ZrSnSi4C2Ge4 (Pmm2), m/n superlattice, m = 2, n = 2 / PBE (remark: doubtful) / electronic density of states near the Fermi level (within about 0.4 eV) 0.365 states/eV per atom
AlGaNP (Pm), m/n superlattice, m = 3, n = 3 / PBE / volume 15.7 Å³/atom